Calculated properties

Within DFT (r2SCAN), tetragonal CsRbOsO₄ (I4̄) is found to have an elastic stiffness c33 of 18.24 GPa, an elastic stiffness c44 of 1.29 GPa, a Poisson's ratio (Hill) of 0.416, a longitudinal sound velocity v_l (polycrystalline) of 2.153 km s⁻¹, a polycrystalline transverse sound velocity of 0.815 km s⁻¹ and a Debye temperature (elastic) of 91.92 K. Ta5RuGe2 (P-4m2) was studied in DFT-PBEsol, where its elastic stiffness c33 equals 456.5 GPa, its elastic stiffness c44 equals 90.63 GPa, its Poisson's ratio (Hill) equals 0.287, its longitudinal sound velocity v_l (polycrystalline) equals 4.946 km s⁻¹, its polycrystalline transverse sound velocity equals 2.704 km s⁻¹ and its Debye temperature (elastic) equals 355.7 K. tetragonal NbNi₄ (I4/m) was studied in DFT-PBEsol, where its elastic stiffness c33 equals 302.1 GPa, its elastic stiffness c44 equals 118.8 GPa, its Poisson's ratio (Hill) equals 0.342, its longitudinal sound velocity v_l (polycrystalline) equals 6.026 km s⁻¹, its polycrystalline transverse sound velocity equals 2.951 km s⁻¹ and its Debye temperature (elastic) equals 435.6 K. tetragonal RbKTiCl₆ (I4̄) was studied in DFT (r2SCAN), where its elastic stiffness c33 equals 22.91 GPa, its elastic stiffness c44 equals 10.50 GPa, its Poisson's ratio (Hill) equals 0.275, its longitudinal sound velocity v_l (polycrystalline) equals 3.177 km s⁻¹, its polycrystalline transverse sound velocity equals 1.769 km s⁻¹ and its Debye temperature (elastic) equals 195.3 K. trigonal ZrGe₂O₆ (P3̄1m) was studied in DFT-PBEsol, where its elastic stiffness c33 equals 307.6 GPa, its elastic stiffness c44 equals 144.3 GPa, its Poisson's ratio (Hill) equals 0.277, its longitudinal sound velocity v_l (polycrystalline) equals 8.076 km s⁻¹, its polycrystalline transverse sound velocity equals 4.487 km s⁻¹ and its Debye temperature (elastic) equals 679.8 K. ScV2Ga4 (I4/mmm) was studied in DFT-PBEsol, where its elastic stiffness c33 equals 250.5 GPa, its elastic stiffness c44 equals 88.60 GPa, its Poisson's ratio (Hill) equals 0.226, its longitudinal sound velocity v_l (polycrystalline) equals 6.118 km s⁻¹, its polycrystalline transverse sound velocity equals 3.640 km s⁻¹ and its Debye temperature (elastic) equals 486.1 K. tetragonal Hf₃Ga₂ (P4/mbm) (in the unit cell of Hf₃Si₂) was studied in DFT-PBEsol, where its elastic stiffness c33 equals 215.8 GPa, its elastic stiffness c44 equals 122.3 GPa, its Poisson's ratio (Hill) equals 0.264, its longitudinal sound velocity v_l (polycrystalline) equals 4.787 km s⁻¹, its polycrystalline transverse sound velocity equals 2.712 km s⁻¹ and its Debye temperature (elastic) equals 345.4 K. tetragonal V₂Mn₄GeSi (P4/mmm) was studied in HSE12, where its elastic stiffness c33 equals 448.2 GPa, its elastic stiffness c44 equals 24.24 GPa, its Poisson's ratio (Hill) equals 0.399, its longitudinal sound velocity v_l (polycrystalline) equals 6.668 km s⁻¹, its polycrystalline transverse sound velocity equals 2.739 km s⁻¹ and its Debye temperature (elastic) equals 412.5 K.